formula  symmetry  system  method  remark  result
bare W(110) surface  -  reaction [C5H14NSi]* + SiH2(NEt2)2 → NEt2* + [C5H14NSi]SiH2(NEt2)* (SiH2(NEt2)2 = bis(diethylamino)silane) at a full inhibitor layer of (dimethylamino)trimethylsilane (bound by SiMe3(NMe2) → SiC5H14N* + ½ H2; 2.0 per nm²), 1.48 nm² periodic slab, gas held at 10 Pa  transition-state theory on rev-vdW-DF2//r²SCAN+rVV10  not checked against measurements; from a constrained structure, not a true saddle; with estimated vibrations  common logarithm of the forward reaction rate coefficient (per second, from the adsorbed state) at 250 °C -26.6
wurtzite GaN  P63mc  point defect H_i, charge state -1, free-carrier scattering neglected, defect concentration 1 × 10²⁰ cm⁻³, directionally averaged  PBEsol (partly with r²SCAN force constants) + T-matrix and Boltzmann transport  the same calculation in r2SCAN missed its lab check on dopants that give free carriers; the defect's scattering is probably a little low  κ_L (300 K, massless defect, IFC perturbation only) 151 W/mK
aqueous cleavage of the Al-O bond of [AlF2(H2O)3-OH2]⁺ by water  -  water ligand exchange in neat water with 3 additional explicit waters  ωB97M-V/SMD//B3LYP-D4  this method missed its lab check  Gibbs energy change ΔG for forming the prereaction complex from the separated reactants at 25 °C -4.1 kJ/mol; relative Gibbs free energy of the Al–O cleavage TS at 25 °C (separated reactants = 0) 27.9 kJ/mol; ΔG_PC relative to isolated reactants (T = 25 °C) -5.1 kJ/mol
amorphous InGaZnO4 surface bearing 6.9 OH groups per nm²  -  reaction O-H* + O-SiH2(NHtBu)* → (O)2SiH2* + tBuNH2 (later ligand exchange; following O-H* + SiH2(NHtBu)2 → O-SiH2(NHtBu)* + tBuNH2; the grafted Si is bonded to one O of the surface), 1.16 nm² simulation cell  ωB97M-V//r²SCAN+rVV10  not checked against measurements; one patch of a glass that a learned potential made  reaction energy to separated products at the most favourable site found 0.25 eV
alpha-quartz SiO2  P3221  S on O's site, net spin 0 μB at charge +2 and 1 μB at charge +1  HISS  it has rearranged away from the named sites; the same atoms are lower as another defect; a lower electronic state was found; such values missed their lab check  relaxation energy in charge state +2, from the equilibrium geometry of charge state +1 2.47 eV; relaxation energy in charge state +1, from the equilibrium geometry of charge state +2 3.99 eV
the aqueous cleavage of the Ge-H bond of GeH(GeH3)2-H (a cluster model of germanium) by OH⁻  -  2 further explicit waters, etchant at 1 mol/L, associative path  r²SCAN-D4/SMD//B3LYP-D4  this method missed its lab check; no saddle was found, so a constrained structure stands in for it  ΔG‡(TS2) with respect to the separated reactants for Ge–H bond scission at 25 °C 111.3 kJ/mol
gaseous YCl3(SMe2)  -  name: trichloro(dimethyl sulfide)yttrium  r²SCAN-D4//ωB97X-D3(BJ)  not checked against measurements  vertical IE 9.82 eV; adiabatic IP 9.02 eV; AEA (anion consists of loosely bound fragments) 1.45 eV
gas-phase ion-pair process e⁻ + HNiPr2 → CH3CHNHCH(CH3)2⁺ + CH3⁻ + e⁻  -  parent molecule: diisopropylamine  PBE0-D3(BJ)//ωB97X-D3(BJ)  not checked against measurements  thermochemical threshold at 0 K 8.51 eV
clean RuAl(110)  -  surface Ru atom (bonded to 6 Al and 4 Ru, and to 2 Cl of the adsorbate; 0.1 Å above the adsorbate-free surface's top heavy atom) beside reacted Si2Cl6 (split into Cl3Si2 (on Ru) and 3 × Cl (on Al and Ru)), adsorption density 1.00 nm⁻²  r²SCAN+rVV10  other products may be lower  shortest Ru–Al bond length 2.62 Å; length of the longest ruthenium–aluminum bond 2.66 Å; shortest Ru-Ru bond distance 2.91 Å; largest bonded Ru–Ru distance 3.06 Å; closest Ru–Cl contact distance to the adsorbate 2.45 Å; length of the longest ruthenium–chlorine bond to the adsorbed species 2.47 Å
the fcc Cu(111) / I4/mmm Pt2Si(112) junction  -  listed from the bottom up, matched at 16:4 surface cells, strained by up to 2.4%, each crystal's close-packed rows turned from the last one's by 10°  r²SCAN + Landauer transport  this method missed its lab check on sharp joins of pure metals; an idealized interface  ASR (area-specific resistance) 1.02 fΩ m²; mean reflection coefficient for electrons arriving from the bottom Cu layer 57.4 %; R̄ for electrons incident from the upper Pt2Si 39.0 %; Landauer conductance per unit area 0.4748 ×10¹⁵ S/m²
monoclinic HfO2  P21/c  point defect Si_Hf, charge -1, spin 1/2, about C1 symmetry, nucleus: O with 1 Si at 1.67 Å and 2 Hf at 2.11 to 2.19 Å, 1.67 Å from the atom with the most spin  r²SCAN on HSE06 geometries  -  ¹⁷O quadrupole coupling constant -3.19 MHz; Voronoi atomic spin population ρ 0.051 electrons
dissociation of adsorbed COOH into adsorbed CO2 and H on the Ni/Si-terminated NiSi(111) surface  -  -  optB88-vdW//rev-vdW-DF2  the same calculation in rev-vdW-DF2 missed its lab check  energy barrier for the surface reaction from the adsorbed initial state 0.70 eV
TiO2 (anatase, 16 f.u.) with Ti partially replaced by 1 Al and 1 V  -  most stable of the configurations tested, unstressed P1 structure, axes as in ideal anatase with a ≤ b, single-domain constant-strain values at 0 K  r²SCAN+rVV10 with PBEsol's Born charges and ε∞  this method missed its lab check; the cell is polar, so this may be a frozen ferroelectric's response  minimum eigenvalue of the total (electronic + ionic) dielectric tensor 27.7; second-largest eigenvalue of the total (electronic + ionic) dielectric tensor 47.8; static relative permittivity ε_r (maximum principal value) 53.3
cyclo[C(CH(CH3)2)CH(O)CHC(CH2)CHCH]* → cyclo[C(C(CH3)2)CH(O)CHC(CH2)CHCH]* + H* on Ru(0001)  -  -  RPBE//rev-vdW-DF2  -  energy barrier for the surface reaction from the adsorbed initial state 0.94 eV
a polycrystalline fcc Au interconnect line with a 1 nm nonconducting liner  -  trench twice as deep as wide, 295 K, diffuse walls, grain length a third of the conductor's width  r²SCAN + a Boltzmann-Landauer line model  not checked against measurements; some of the line model's inputs missed their lab checks; the functionals differ widely on the bulk resistivity; the grain boundaries' resistance may not be converged; the grain boundaries' resistance may depend on the cell  R/L at 12 nm trench width 691 Ω/μm
amorphous Ta2O5 (4.7 OH per nm²) with Ru(EtCp)2 chemisorbed at a surface O-H site as O-Ru(EtCp)* after loss of one ethylcyclopentadiene molecule  -  reaction Ru(EtCp)* + H2 → RuH* + EtCpH, 1.27 nm² periodic slab, gas held at 10 Pa  transition-state theory on r²SCAN+rVV10  not checked against measurements; a lower path may exist; one patch of a glass that a learned potential made; the adsorbed molecule has a nearly broken bond; the saddle covers only part of the step; the slab has a lower form; with estimated vibrations  log10 of the frequency factor for reaction of the adsorbed molecule in s⁻¹ at 250 °C 13.0; common logarithm of the forward reaction rate coefficient (per second, from the adsorbed state) at 250 °C -0.3